First-principles data

PtS4Ti (P-3m1), at the lattice parameters of TiPtSe4
functional: rVV10
lowest zone-centre optic mode frequency (negative when imaginary): -105.7 cm-1

magnesium selenide (P42/mnm), -0.8% isotropic strain within the (100) plane
functional: PBEsol
lowest zone-centre optic mode frequency (negative when imaginary): 26.18 cm-1
average electronic part of the relative permittivity: 4.523
n_avg (long-wavelength limit, mean over directions): 2.127
experiment: unstrained MgSe (rock salt, Fm-3m): refractive index = 2.44 (at 589 nm); unstrained MgSe (rock-salt, Fm-3m): electronic permittivity = 5.95